formula; symmetry; case; functional; remark; result
Mg6S3SeTe2; Cm; -; r²SCAN; -; theoretical E_g 2.41 eV
MgHgZnS3; P3m1; -; GGA-PBEsol; -; ΔH_f -0.77 eV atom⁻¹
CoPdCu4Zn6; I4/mmm; -; r2SCAN+rVV10; -; density of states within about 0.4 eV of the Fermi energy 0.327 states/eV per atom
ordered Sc2Te0.5Se2.5; C2; -; HSE06; -; "minimum distance from Te to its nearest neighbors 2.844 Å; largest Te–ligand distance in the first coordination shell 2.889 Å"
CrFe5Al2; I4/mmm; uniaxial strain ∥ [001]: +2.4%; PET-OMat-S (machine-learned potential); -; "total energy per atom referenced to zero strain 2.854 meV/atom; uniaxial stress (tension positive) 2.978 GPa"
HfMn3Zn8; P3m1; -; r²SCAN; -; "density of states within about 0.4 eV of the Fermi energy 0.483 states/eV per atom; spin polarization near E_F -42.68 %; largest atomic spin magnetic moment 4.059 μB"
Ti2MnF9; P-3m1; -; TM; doubtful: it includes the strain energy of another functional's geometry; ΔH_f -3.18 eV atom⁻¹
Ga2B2N3P; R3m; lattice fixed to that of In2B2N3P; r2SCAN+rVV10; -; "nearest-neighbor distance averaged over all atoms 1.745 Å; mean first-shell distance ⟨R⟩ for the Ga site 1.893 Å"
MgSc2HfO6; R-3; -; HSE06; -; V/N 12.1 Å³/atom
strontium zinc oxide; R-3m; (10-10) in-plane biaxial strain of -2%; GGA-PBEsol; -; "hole effective mass (harmonic mean over directions) 1.307 m₀; total energy per atom referenced to zero strain 6.839 meV/atom; average in-plane stress (tensile positive) -2.862 GPa"
Y2Co4Si3P; P4mm; uniaxial strain ∥ [110]: +2%; mBEEF; -; theoretical E_g 0.00 eV
Nb6GaPt; Pm-3; -; r²SCAN; -; V/N 17.2 Å³/atom
Cu2HgSiSeTe3; P1; -; HSE06; -; theoretical E_g 1.09 eV
CdMnOS; Pmmn; FM configuration; WC; -; net spin moment 1.07 μ_B/atom
Co2TaSi2; I4/mmm; (100) in-plane biaxial strain of -1.2%; SG4; -; "density of states within about 0.2 eV of the Fermi energy 0.479 states/eV per atom; total energy per atom referenced to zero strain 4.659 meV/atom; average in-plane stress (tensile positive) -4.946 GPa"
Zn8Ge; I4/mmm; -; PET-MAD-S 1.6 (machine-learned potential); -; ΔH_f 0.07 eV atom⁻¹
Ba3Zn6Al3SiGe2; C2; -; r²SCAN; -; V/N 21.6 Å³/atom
body-centered tetragonal indium; -; uniaxial strain ∥ [001]: +3%; TM; doubtful: the k-mesh, or the interpolation on it, may be too coarse; "total energy per atom referenced to zero strain 4.254 meV/atom; uniaxial stress (tension positive) 1.349 GPa"
C4Br2F6Te; C2/c; under 6 GPa; vdW-DF2; -; electron effective mass 3.20 m₀
Ba4NiAgO8; Cmmm; uniaxial strain ∥ [100]: -1%; r²SCAN; -; "a-axis length 5.695 Å; lattice parameter b 13.04 Å; unit cell dimension c 5.774 Å; density ρ 6.536 g/cm3; nearest-neighbor distance averaged over all atoms 2.163 Å; minimum distance from Ba to its nearest neighbors 2.641 Å"
Mg2Pt9Ru; P4/mmm; -; PET-OMat-S (machine-learned potential); -; V/N 15.4 Å³/atom
Mg4La4Al3CdIn4; P-43m; -; PET-OMat-S (machine-learned potential); -; bulk modulus B 48 GPa
CuAgSbO3; Pc; under 10 GPa; HSE06; -; V/N 12.2 Å³/atom
Cu2ZnSiS2Se2; Fmm2; under 4 GPa; LDA; -; electron effective mass 0.16 m₀
Ti2V2C3; R3m; under 3 GPa; GGA-PBEsol; -; theoretical E_g 0.00 eV
SbAl2NAs2; Imm2; -; SevenNet-l3i5 (machine-learned potential); -; bulk modulus B 71 GPa
LaAgSb; P63/mmc; -; PET-OMat-S (machine-learned potential); -; V/N 27.3 Å³/atom
plutonium triiodide; -; nanosheet; LDA; -; largest atomic spin magnetic moment 4.907 μB
magnesium orthotitanate; Imma; (010) in-plane biaxial strain of -1.6%; GGA-PBEsol; -; "total energy per atom referenced to zero strain 5.080 meV/atom; average in-plane stress (tensile positive) -4.518 GPa"
Ti2TaNbNi2Si10; I4/mmm; -; r²SCAN; -; density of states within about 0.4 eV of the Fermi energy 0.379 states/eV per atom
AgCu2Al4; R-3m; at 2 GPa; r²SCAN; -; relative change in volume ΔV/V_0 -1.723 %
WO3; Pbcn; +1.2% uniaxial strain along [001]; r²SCAN; doubtful; hole effective mass (harmonic mean over directions) 2.332 m₀